Calculations on CoLaC$_{2}$ (space group P4/nmm, #129) (lattice fixed to that of ScCoC$_{2}$) with PBEsol yield a spectral reflectance at 589 nm of 59.53 %, a refractive index n (λ = 589 nm) of 2.696, an optical constant k at λ = 589 nm of 3.604, a refractive index n (λ = 193 nm) of 2.147 and an optical constant k at λ = 193 nm of 1.931. Calculations on AlAg$_{8}$ (space group C2/m, #12) with TM yield a spectral reflectance at 589 nm of 90.43 %, a refractive index n (λ = 589 nm) of 0.382, an optical constant k at λ = 589 nm of 3.748, a refractive index n (λ = 193 nm) of 0.995 and an optical constant k at λ = 193 nm of 1.321. Calculations on Ti$_{2}$PSb (space group P6$_{3}$/mmc, #194) (uniaxially strained by +2% along [11-20]) with PBEsol yield a spectral reflectance at 589 nm of 41.82 %, a refractive index n (λ = 589 nm) of 3.193, an optical constant k at λ = 589 nm of 2.091, a refractive index n (λ = 193 nm) of 1.626 and an optical constant k at λ = 193 nm of 2.466. Calculations on CdMn2Rh3 (space group P4/mmm) with r2SCAN yield a spectral reflectance at 589 nm of 56.48 %, a refractive index n (λ = 589 nm) of 2.725, an optical constant k at λ = 589 nm of 3.342, a refractive index n (λ = 193 nm) of 0.949 and an optical constant k at λ = 193 nm of 1.840. Calculations on Cd$_{3}$Mg (space group Pmmn, #59) with PBEsol yield a spectral reflectance at 589 nm of 86.64 %, an optical constant k at λ = 589 nm of 5.918, a refractive index n (λ = 193 nm) of 0.099 and an optical constant k at λ = 193 nm of 1.488. Calculations on MoNb$_{3}$C$_{2}$N$_{2}$ (space group P3m1, #156) with PBEsol yield a spectral reflectance at 589 nm of 48.79 %, a refractive index n (λ = 589 nm) of 4.226, a refractive index n (λ = 193 nm) of 2.249 and an optical constant k at λ = 193 nm of 2.436. Calculations on Hg$_{3}$S$_{2}$Se (space group P6$_{3}$mc, #186) (pressurized to 2 GPa) with PBEsol yield a spectral reflectance at 589 nm of 28.92 %, a refractive index n (λ = 589 nm) of 3.131, an optical constant k at λ = 589 nm of 0.744, a refractive index n (λ = 193 nm) of 2.015 and an optical constant k at λ = 193 nm of 2.119. With PBEsol, we obtain for epsilon-Fe2N-type W$_{2}$C ((11-20) in-plane biaxial strain of -2%) a spectral reflectance at 589 nm of 48.28 %, a refractive index n (λ = 589 nm) of 3.341, an optical constant k at λ = 589 nm of 2.645, a refractive index n (λ = 193 nm) of 2.140 and an optical constant k at λ = 193 nm of 2.129. With PBEsol, we obtain for SrCoHgGa2 (space group P4/mmm) a spectral reflectance at 589 nm of 56.26 %, a refractive index n (λ = 589 nm) of 4.017, an optical constant k at λ = 589 nm of 3.401, a refractive index n (λ = 193 nm) of 0.921 and an optical constant k at λ = 193 nm of 1.867. With HSE06+BSE, we obtain for Pb$_{2}$ZrCaO$_{6}$ (space group F-43m, #216) a spectral reflectance at 589 nm of 16.90 % and a refractive index n (λ = 589 nm) of 2.396. Calculations on MgCaGe (space group P-62m, #189) (uniaxially strained by +1.6% along [0001]) with PBEsol yield a spectral reflectance at 589 nm of 60.46 %, a refractive index n (λ = 589 nm) of 4.227, an optical constant k at λ = 589 nm of 3.930, a refractive index n (λ = 193 nm) of 0.776 and an optical constant k at λ = 193 nm of 1.795. With PBEsol, we obtain for GaAgO$_{2}$ (space group Pna2$_{1}$, #33) a spectral reflectance at 589 nm of 15.64 %, a refractive index n (λ = 589 nm) of 2.224, an optical constant k at λ = 589 nm of 0.388, a refractive index n (λ = 193 nm) of 1.909 and an optical constant k at λ = 193 nm of 0.732.